Simulation summary

Crystal, Case, Method, Remark, Bader charge of Zn (ground state) [e], "Bader charge of Zn (with the core hole, counting its charge) [e]"
fluorinated ZnO(10-10) (wurtzite) with F at 11.9 per nm², "surface Zn atom (bonded to O and 2 F, and to O of the adsorbate; 0.3 Å below the adsorbate-free surface's top heavy atom) beside intact adsorbed acetylacetone (enol), surface coverage 0.75 nm⁻²", r2SCAN on r2SCAN+rVV10 geometries, "the surface is metastable, as it has a lower form; at best metastable, as a reacted form is lower; a bond of the surface opens", 1.41, 2.02